First-principles data

h-BN [P63/mmc, hexagonal], Mg-Mg pair (Mg_B–Mg_B), at the measured lattice, charge -1, spin 1/2, about C1 symmetry, nucleus: N with 3 B at 1.41 to 1.48 Å, 2.42 Å from the atom with the most spin
functional: DD-PBE0 on HSE06 geometries
remark: this charge is never the stable one
¹⁴N Fermi contact hyperfine constant: 6.51 MHz
¹⁴N dipolar HFCC A_dip (A∥ = A_iso + 2A_dip): 1.63 MHz
¹⁴N nuclear quadrupole coupling constant: 0.55 MHz
Voronoi spin population of the atom: 0.022 electrons

AlN, Pt-for-Al substitution (Pt_Al), charge +1, spin 1, about C3v symmetry, nucleus: N with 4 Al at 1.87 to 1.90 Å, 4.79 Å from the atom with the most spin, mean of 6 alike
functional: DD-PBE0 on HSE06 geometries
¹⁴N Fermi contact hyperfine constant: 1.18 MHz
¹⁴N dipolar HFCC A_dip (A∥ = A_iso + 2A_dip): 0.50 MHz
¹⁴N nuclear quadrupole coupling constant: -0.13 MHz
Voronoi spin population of the atom: 0.016 electrons

beta-Si3N4 [P63/m], Pd on Si's site, charge -2, spin 1, about Cs symmetry, nucleus: N with 3 Si at 1.73 to 1.77 Å, 3.11 Å from the atom with the most spin
functional: r2SCAN on HSE06 geometries
remark: in a test radical the isotropic part was over 25% off the all-electron value
¹⁴N Fermi contact hyperfine constant: 3.81 MHz
¹⁴N dipolar HFCC A_dip (A∥ = A_iso + 2A_dip): 0.64 MHz

GaN, Co-for-Ga substitution (Co_Ga), charge +1, spin 5/2, about C3v symmetry, nucleus: N with 1 Co at 1.90 Å and 3 Ga at 1.99 Å, 1.9 Å from the atom with the most spin
functional: PBEsol on HSE06 geometries
¹⁴N Fermi contact hyperfine constant: 6.33 MHz
¹⁴N dipolar HFCC A_dip (A∥ = A_iso + 2A_dip): 1.13 MHz
¹⁴N nuclear quadrupole coupling constant: -0.38 MHz
Voronoi spin population of the atom: 0.356 electrons